Computed values

## Sn3P4 [R-3m]
HSE06 hybrid DFT results
calculated band gap: 0.00 eV

## KTlCdSnTe4 [I222], (010) surface, 16.8 Å film
HISS results
ionization energy: 6.30 eV

## alpha-PbO2-type titanium dioxide, Co_Ti center, 1/8 substitution
DFT (PBEsol) results
remark: doubtful
substitution energy: 7.34 eV

## ordered LiMg0.5Cd0.5Bi [P-4m2], Be_Mg center, 1/4 substitution
HSE06 hybrid DFT results
calculated widest gap near the Fermi level: 0.309 eV
calculated gap between filled and empty levels: 0.309 eV

## Ni2YGe [P6_3/mmc], (10-10)-oriented surface, film 3.5 angstroms in thickness
DFT (PBEsol) results
calculated band gap: 0.00 eV

## CdNaAs [F-43m]
PET-OMAD-S (machine-learned potential) results
bulk modulus: 42 GPa

## LaZr8 [I4/mmm], neutral He interstitial, 27-atom cell, Zr-rich
BEEF-vdW results
remark: doubtful: it includes the strain energy of another functional's geometry
formation energy: 2.68 eV

## In2Ta3Se6 [R32], (10-11)-oriented surface, film 10.1 angstroms in thickness
HSE06 hybrid DFT results
work function: 4.11 eV

## CoCs3H6 [Fm-3m], neutral Va_Cs center (6-fold site), 30-atom supercell
SCAN results
calculated widest gap near the Fermi level: 1.794 eV
calculated gap between filled and empty levels: 0.000 eV

## Ti4MgN5 [Immm]
BEEF-vdW results
density of states within about 0.4 eV of the Fermi level: 0.329 states/eV per atom

## SrPbTe2 [P-31m]
HSE06 hybrid DFT results
calculated band gap: 1.15 eV

## Mo4V3 [R-3]
r2SCAN+SOC results
density of states within about 0.4 eV of the Fermi level: 0.720 states/eV per atom

## SnPb5SSe5 [P1], Bi_Pb center (site 4 of 5), 1/15 substitution
r2SCAN meta-GGA results
lattice constant a: 4.322 Å
lattice constant b: 8.677 Å
lattice constant c: 9.675 Å
mean distance from the doped site to its 6 nearest neighbours: 3.008 Å
change in volume per atom: -0.755 %

## AlIn2P3 [C222_1], Hg_In center (site 1 of 2), 1/8 substitution
DFT-LDA results
remark: doubtful: it includes the strain energy of another functional's geometry
substitution energy: 0.94 eV

## W2V5Ti [I4/mmm], Ta_Ti center, 1/4 substitution
r2SCAN meta-GGA results
substitution energy: -0.09 eV

## ordered W1.5Mo1.5Al [Pmm2], Mn_W center (site 1 of 2), 1/12 substitution
HSE06 hybrid DFT results
density of states within about 0.4 eV of the Fermi level: 0.375 states/eV per atom